Within r²SCAN, tetragonal KNi₂Ge₂ (I4/mmm) is found to have a calculated band gap of 0.00 eV.